First-principles data

Calculations on InGa3NSb3 (P3m1) with DFT (r2SCAN) yield a density of 5.637 g/cm³, a mean nearest-neighbour (NN) spacing of 2.436 Å, a cell parameter a of 4.160 Å, a c-axis length of 13.83 Å and an average nearest-neighbor distance at the 4-coordinate N site of 2.310 Å.
With DFT (r2SCAN), we obtain for Mg3Ag2P2Te (P4/mmm) a density of 4.987 g/cm³, a mean nearest-neighbour (NN) spacing of 2.804 Å, a cell parameter a of 4.024 Å, a c-axis length of 9.831 Å and an average nearest-neighbor distance at the 6-coordinate Te site of 2.823 Å.
With DFT (r2SCAN), we obtain for Hf3Fe2Ni (I4/mmm) (56% unlike-species pairs, I4/mmm ordering) a density of 12.68 g/cm³, a mean nearest-neighbour (NN) spacing of 2.691 Å, a cell parameter a of 4.417 Å and a c-axis length of 18.96 Å.
Calculations on ZrCr2AlC2 (P6_3/mmc) with DFT (r2SCAN) yield a density of 5.446 g/cm³, a mean nearest-neighbour (NN) spacing of 2.187 Å, a cell parameter a of 3.087 Å, a c-axis length of 18.20 Å and an average nearest-neighbor distance at the 6-coordinate Zr site of 2.334 Å.
Calculations on SrAu4Bi4 (I4/m) with DFT-PBEsol yield a density of 11.93 g/cm³, a mean nearest-neighbour (NN) spacing of 2.862 Å, a cell parameter a of 9.739 Å, a c-axis length of 5.024 Å and an average nearest-neighbor distance at the 8-coordinate Sr site of 3.230 Å.
Calculations on PdCo4 (C2/m) with DFT (r2SCAN) yield a density of 9.675 g/cm³, a mean nearest-neighbour (NN) spacing of 2.452 Å, a cell parameter a of 8.445 Å, a lattice constant b of 2.573 Å, a c-axis length of 6.252 Å and an angle β between the conventional lattice vectors a and c of 120.2 degrees.
Calculations on Al5Ni4 (I4/mmm) with DFT (r2SCAN) yield a density of 5.489 g/cm³, a mean nearest-neighbour (NN) spacing of 2.493 Å, a cell parameter a of 7.649 Å, a c-axis length of 3.823 Å and an average nearest-neighbor distance at the 12-coordinate Al site of 2.596 Å.
Calculations on LuMnAl (Imma) with DFT-PBEsol yield a density of 8.310 g/cm³, a mean nearest-neighbour (NN) spacing of 2.739 Å, a cell parameter a of 5.145 Å, a lattice constant b of 5.389 Å, a c-axis length of 7.406 Å and an average nearest-neighbor distance at the 16-coordinate Lu site of 3.117 Å.
With DFT (r2SCAN), we obtain for PbZnSeTe (P2/m) a density of 7.530 g/cm³, a mean nearest-neighbour (NN) spacing of 2.852 Å, a cell parameter a of 7.193 Å, a lattice constant b of 4.205 Å, a c-axis length of 7.357 Å and an angle β between the conventional lattice vectors a and c of 108.2 degrees.
With hybrid DFT (HSE06), we obtain for YCr2AlO6 (R3) (12% unlike-species pairs, R3 ordering) (remark: not the ground state) a density of 5.099 g/cm³, a mean nearest-neighbour (NN) spacing of 1.960 Å, a cell parameter a of 5.116 Å and a c-axis length of 27.23 Å.
Calculations on Ti2ZrRuN4 (P-6m2) with DFT (r2SCAN) yield a density of 6.806 g/cm³, a mean nearest-neighbour (NN) spacing of 2.143 Å, a cell parameter a of 2.983 Å, a c-axis length of 10.89 Å and an average nearest-neighbor distance at the 6-coordinate Zr site of 2.276 Å.
With DFT (r2SCAN), we obtain for TaFeNi2 (P4/mmm) a density of 12.14 g/cm³, a mean nearest-neighbour (NN) spacing of 2.531 Å, a cell parameter a of 3.579 Å, a c-axis length of 3.781 Å and an average nearest-neighbor distance at the 12-coordinate Fe site of 2.579 Å.